Simulation summary

Calculations on Rb₂I₃BrF₂ [Amm2] (Amm2 order with 0% unlike pairs) with PBE0-1/3+SOC yield a calculated bandgap of 3.18 eV.
Calculations on SnHfSSe₃ [Pm] (on the lattice of SnTiSSe3) with rVV10 yield an incompressibility of 45 GPa.
Calculations on Fe₅CoNi [Cm] (-4.5% biaxial strain in the (100) plane, other dimensions held) with GAM yield a near-Fermi-level density of states (DOS, window half-width ≈ 0.2 eV) of 0.777 states/eV per atom, a spin polarization ratio near the Fermi energy of -66.88 %, a maximum atom-resolved spin moment of 2.805 μ_B, an elastic strain energy of 66.43 meV atom⁻¹ and a mean biaxial stress (tension positive) of -21.04 GPa.
With DFT (r2SCAN), we obtain for Zr₃NiGe₂Si₂ [Pmm2] a distance from Ni to its farthest first-shell neighbor of 2.527 Å.